Computed values

formula  space group  theory  calculated bandgap [eV]
ZrTiV2O8  P1, triclinic  hybrid DFT (HSE06)  2.2